Within DFT-PBEsol, SnPbSeTe (No. 119) (remark: doubtful: the cell and its end members may not have kept one structure) is found to have an energy of mixing from Pb2SeTe and Sn2SeTe in the I41/amd structure of 5.926 meV/atom.